DFT results

PaSbO$_4$ [#141] / r2SCAN meta-GGA (remark: without LO-TO splitting) / ω$_{max}$(Γ): 642 1/cm
CsLuGaF$_7$ [#99] / r2SCAN meta-GGA (remark: without LO-TO splitting) / ω$_{max}$(Γ): 659 1/cm